diamond cubic Si in Fd-3m, interstitial As, charge 0, spin 1/2, about Cs symmetry, nucleus: Si with 4 Si at 2.36 Å, 5.29 Å from the atom with the most spin, mean of 2 alike by PBEsol on HSE06 geometries (remark: the isotropic part lacks core polarization) → isotropic ²⁹Si hyperfine coupling a -15.6 MHz, axial ²⁹Si hyperfine coupling b (A∥ = a + 2b) -0.76 MHz
β-trisilicon tetranitride, interstitial nitrogen, charge -2, spin 1/2, about C1 symmetry, nucleus: Si with 4 N at 1.70 to 1.76 Å, 2.89 Å from the atom with the most spin by r²SCAN on HSE06 geometries (remark: this charge is never the stable one; the isotropic part lacks core polarization) → isotropic ²⁹Si hyperfine coupling a 6.85 MHz, axial ²⁹Si hyperfine coupling b (A∥ = a + 2b) -0.55 MHz
alpha-quartz SiO2 in P3221, P on O's site, charge +1, spin 1, about C1 symmetry, nucleus: Si with 3 O at 1.59 Å and 1 P at 2.23 Å, 2.23 Å from the atom with the most spin by hybrid DFT (HSE06) (remark: the ground state is unsure; the isotropic part lacks core polarization) → isotropic ²⁹Si hyperfine coupling a -11.2 MHz, axial ²⁹Si hyperfine coupling b (A∥ = a + 2b) -2.22 MHz
4H-carborundum, substitutional chlorine on the carbon site neighboring a silicon vacancy, 4H polytype, charge +2, spin 3/2, on the hexagonal site of Si and the quasi-cubic site of C, about Cs symmetry, nucleus: Si with 4 C at 1.85 to 1.90 Å, 1.85 Å from the atom with the most spin, mean of 2 alike by DD-PBE0 on HSE06 geometries (remark: a state with opposed spins is lower; the ground state is unsure; the isotropic part lacks core polarization) → isotropic ²⁹Si hyperfine coupling a 10.2 MHz, axial ²⁹Si hyperfine coupling b (A∥ = a + 2b) -0.13 MHz